WNbSSe3 in P3m1, No. 156, -0.8% (0001) biaxial strain / BEEF-vdW / density of states within about 0.2 eV of the Fermi level 0.556 states/eV per atom / energy relative to the unstrained cell 1.878 meV/atom / mean in-plane stress, positive in tension -1.547 GPa
InYO2S in P4mm, No. 99 / PET-OMAD-S (machine-learned potential) (remark: without LO-TO splitting) / highest zone-center phonon 547 cm-1
Cd4HgS2Se3 in R3m, No. 160 / r2SCAN / volume 27.6 Å³/atom
MnZnP in P4/nmm, No. 129 / r2SCAN / volume 13.5 Å³/atom